Compound  System  Theory  Magnetic moment within the SiH's atomic spheres (at 8.91 fs) [μB]  Magnetic moment within the SiH's atomic spheres (at 18.6 fs) [μB]  Magnetic moment within the SiH's atomic spheres (at 28.6 fs) [μB]  Magnetic moment within the SiH's atomic spheres (at 40.76 fs) [μB]  Magnetic moment within the SiH's atomic spheres (at 54.9 fs) [μB]  Magnetic moment within the SiH's atomic spheres (at 70.25 fs) [μB]
hydrogen-terminated silicon (110) surface with one H on each topmost atom  recoil ejection of SiH from the surface, kick 50° from the outward normal at a random open azimuth to the group SiH as a whole, which has 3 Si-Si bonds to the surface and whose Si lies 1.22 Å below the highest atom, 1.25 nm² cell at 0 K, one trajectory after a recoil of 12.64 eV  r2SCAN molecular dynamics  0.00  0.00  0.02  0.00  0.00  0.20